Computed values

La3LuS4TeSe (space group P1)
functional: r²SCAN+D4+SOC
enthalpy of formation: -2.31 eV per atom

LaLuScCu3 (space group I4/mmm)
functional: MACE-MPA-0 (machine-learned potential)
bulk elastic modulus: 70 GPa